{"compound": "tetragonal Hg2SnSiP4", "space_group": "#82", "method": "LDA", "calculated band gap [eV]": 0.5}
{"compound": "HgCd2S2Te", "space_group": "P3m1", "method": "HISS", "calculated band gap [eV]": 0.4}
{"compound": "tetragonal Y2SiS", "space_group": "#141", "method": "LAK", "calculated band gap [eV]": 0.0}
{"compound": "Li2BaCaSb2", "space_group": "P-3m1", "method": "r2SCAN", "calculated band gap [eV]": 0.7}
{"compound": "tetragonal WNi6Zn", "space_group": "#123", "system": "(001) biaxial strain, ε = +2%", "method": "TM", "calculated band gap [eV]": 0.0}
{"compound": "orthorhombic WSnO4", "system": "(100) biaxial strain, ε = +2.25%", "method": "DD-RSH-CAM", "remark": "doubtful: the cell may not be fully relaxed", "calculated band gap [eV]": 2.9, "lab value": "unstrained WSnO4 (α (orthorhombic), Pnna): band gap = 1.7 eV (indirect, approximate)"}
{"compound": "CaCrOS", "space_group": "Cmc21", "method": "HISS", "remark": "doubtful", "calculated band gap [eV]": 2.5}
{"compound": "rhombohedral Nb2Fe3Sn2", "space_group": "#160", "method": "HSE06", "calculated band gap [eV]": 1.3}
{"compound": "monoclinic KTlTeSe4", "space_group": "#8", "system": "+2.4% (001) biaxial strain, out-of-plane dimension fixed", "method": "MN12-SX", "calculated band gap [eV]": 1.5}
{"compound": "K2PbO3", "space_group": "Cmc21", "method": "HSE06", "calculated band gap [eV]": 2.8}
{"compound": "hexagonal AlB2N3", "space_group": "#186", "system": "-1.5% (0001) biaxial strain, out-of-plane dimension fixed", "method": "HSE06", "calculated band gap [eV]": 5.0}
{"compound": "BeZn4Se3Te2", "space_group": "Imm2", "system": "-1.5% uniaxial strain along [010]", "method": "optB88-vdW+U", "calculated band gap [eV]": 1.5}
{"compound": "monoclinic Sr3Al2As4", "space_group": "#15", "system": "(100) biaxial strain, ε = -0.75%", "method": "DD-PBE0", "calculated band gap [eV]": 1.8}
{"compound": "Ca2AgAuP2", "space_group": "C2/m", "method": "HISS", "remark": "doubtful", "calculated band gap [eV]": 0.6}
{"compound": "tetragonal ZnPbP2", "space_group": "#115", "method": "LC-ωPBE", "remark": "doubtful", "calculated band gap [eV]": 4.4}
{"compound": "rhombohedral Zr2VFe3", "space_group": "#166", "system": "under an applied pressure of 16 GPa", "method": "HSE06", "remark": "doubtful", "calculated band gap [eV]": 0.0}